* Pt2MnGe (Cmcm): r²SCAN main component V$_{zz}$ of the EFG tensor at Mn 2.99 ×10²¹ V/m², asymmetry parameter η of the Mn EFG tensor 0.44, unsigned quadrupole coupling constant (QCC) of Mn 23.9 MHz, maximum manganese nuclear quadrupole resonance (NQR) frequency 6.92 MHz, main component V$_{zz}$ of the EFG tensor at Ge -8.10 ×10²¹ V/m², asymmetry parameter η of the Ge EFG tensor 0.47
* Mn$_{2}$O$_{4}$Sc (Imma, No. 74): r²SCAN+U shear modulus G 46.1 GPa, elastic modulus (E) 125 GPa, negative ratio of transverse to axial strain 0.36, density 4.41 g/cc, bulk modulus 145 GPa, Ranganathan–Ostoja-Starzewski anisotropy index 2.7